DFT results

PBE+D3 gives a nanosheet of hexagonal GaTe (2 monolayers) an electron affinity of 4.03 eV.
optB88-vdW predicts that a sheet of MoO3-II [P21/m] (2 layers) has an electron affinity of 6.99 eV. Experimentally, MoO3 (Pnma) has an electron affinity of 6.4 eV.
GGA-PBEsol gives the (010) surface of orthorhombic ZnSb [Pbca] (7.7 Å film) an electron affinity of 3.98 eV.
GGA-PBEsol predicts that the (010) surface plane of GeSc$_{2}$SeTe$_{3}$ [Imm2] (thickness t = 8.8 Å) has an electron affinity of 4.02 eV.
GGA-PBEsol gives the (100) surface plane of ordered Hf$_{0.5}$Ti$_{0.5}$O$_{2}$ [C2/m] (thickness t = 5.0 Å) an electron affinity of 3.33 eV.
LDA gives a nanosheet of PbBr$_{2}$ [Cmce] (layer number N = 1) an electron affinity of 4.60 eV.
LAK predicts that a (11$\bar{2}$0)-oriented slab of AlBAs$_{2}$ (t$_{film}$ ≈ 9 Å, surface ∥ parent {110}_cubic, outermost As → P) has an electron affinity of 4.46 eV.
GGA-PBE predicts that the (010) surface plane of ordered Ba$_{0.5}$Sr$_{0.5}$FI [P2$_{1}$/m] (thickness t = 4.6 Å) has an electron affinity of 1.85 eV.